crystal & space group & method & remark & net spin moment [μB per atom] \\
\hline
K2Ba & P63/mmc & r2SCAN+rVV10 & the magnetic order is undecided & 0.09 \\
Ni15Zn12Al2As2 & R-3m & DFT-r2SCAN & the magnetic order is undecided & 0.05 \\